Computed values

rev-vdW-DF2 gives the band of the O-H stretch of hydrogen-bonded OH bonded to Si (one mode per cell) at the reacting site before the step Ga-O-H* + HfCl4 → Ga-O-HfCl3* + HCl (earlier: GaMe3 binds at O-H and loses Me as CH4, then H2O replaces the grafted group's Me with OH, releasing CH4 (twice)) on α-cristobalite SiO2(101) with 4.9 single silanols per nm² (1.6 nm² cell) (remark: not checked against measurements) an IR intensity per cell from the dynamic dipole normal to the surface of 130 km/mol.